Calculated properties

Ti-Mo-Al compound Ti2Mo6Al in C2/m, monoclinic
functional: r2SCAN
electric field gradient V_zz at Ti: -2.19 ×10²¹ V/m²
titanium electric field gradient (EFG) asymmetry parameter: 0.60
abs(C_Q) for Ti: 13.1 MHz
highest NQR transition frequency for Ti: 2.69 MHz
electric field gradient V_zz at Al: 0.28 ×10²¹ V/m²
aluminum electric field gradient (EFG) asymmetry parameter: 0.98

Hf-Ga-Al compound Hf3Ga3Al2 in Cmcm, orthorhombic
functional: r2SCAN
ρλ product along the least favorable axis: 36.4 ×10⁻¹⁶ Ω m²

CaY2ScS4 in P2/m
functional: r2SCAN
abs(C_Q) for Sc: 0.828 MHz
highest NQR transition frequency for Sc: 0.160 MHz

Sn2TeS in Pmc2_1, orthorhombic
functional: r2SCAN+rVV10
bulk/shear modulus ratio: 1.56
longitudinal sound velocity v_L: 3.08 km/s
transverse speed of sound: 1.81 km/s
Debye velocity: 2.01 km/s
θ_D: 195 K
κ_min: 0.40 W/(m K)

V-Ni-Zn compound VNi9Zn2 in P4/mmm, tetragonal
functional: r2SCAN
real part ε_1 of the complex permittivity for 633 nm light: -17
imaginary dielectric function ε_2(633 nm): 31

YCuSnS3 (yttrium copper tin sulfide) in Cmcm, orthorhombic
functional: HSE06
computed bandgap energy: 2.04 eV

Bi2MnSnO6 (bismuth manganese tin oxide) in R3, rhombohedral
functional: r2SCAN+U
rate of change of the band gap with pressure: -38.0 meV/GPa
computed dE_g/d ln V: 3.16 eV
computed V(∂E_g^dir/∂V): 3.19 eV
fractional change in magnetic moment per fractional change in volume: 0.04
hydrostatic bulk modulus: 83.3 GPa

MgCuSn2As4 (magnesium copper tin arsenide) in I-4, tetragonal
functional: r2SCAN+rVV10
D(E_F): 0.43 per eV per atom

Ca-Y-Ga compound CaY2Ga9 in P4/mmm, tetragonal
functional: r2SCAN
electric field gradient V_zz at Ca: 0.33 ×10²¹ V/m²
calcium electric field gradient (EFG) asymmetry parameter: 0.00
abs(C_Q) for Ca: 0.326 MHz
highest NQR transition frequency for Ca: 0.070 MHz
electric field gradient V_zz at Y: -0.49 ×10²¹ V/m²
yttrium electric field gradient (EFG) asymmetry parameter: 0.00

Ca2Pd3GeSi4 in P-4m2, tetragonal
functional: r2SCAN
palladium 4d occupation number per atom: 9.3
occupied Pd 4d band center relative to the Fermi level: -4.19 eV
germanium 4s occupation number per atom: 1.4
occupied Ge 4s band center relative to the Fermi level: -9.24 eV
germanium 4p occupation number per atom: 2.9
occupied Ge 4p band center relative to the Fermi level: -4.65 eV

Mn3Al4Si2 (manganese aluminum silicide) in C2, monoclinic
functional: r2SCAN
total magnetic moment per atom: 0.08 Bohr magnetons per atom

Y-Mg-Al compound YMg14Al in Amm2, orthorhombic
functional: r2SCAN
yttrium 4d occupation number per atom: 3.0
occupied Y 4d band center relative to the Fermi level: -1.34 eV
aluminum 3p occupation number per atom: 3.3
occupied Al 3p band center relative to the Fermi level: -2.30 eV

Ra2ReF8 in C2/m
functional: r2SCAN
m* of holes at 5° from the c-axis: 27 mₑ

La-In-Ga compound La2In5Ga in Amm2, orthorhombic
functional: r2SCAN
lightness in the CIE L*a*b* color space: 85
CIELAB a*: -1
yellowness (b*): 9
chroma C*: 9

Li2AgMnBr6 in P1
functional: r2SCAN+U+rVV10
total magnetic moment per atom: 0.40 Bohr magnetons per atom

CsCeSnSe4 (cesium cerium tin selenide) in P2_1/m, monoclinic
functional: r2SCAN+rVV10
cesium 5p occupation number per atom: 6.0
centre of gravity of the occupied Cs 5p states with respect to the top of the valence band: -8.75 eV
cerium 5d occupation number per atom: 1.7
cerium 4f occupation number per atom: 1.2
centre of gravity of the occupied Ce 4f states with respect to the top of the valence band: -0.21 eV
tin 5s occupation number per atom: 1.2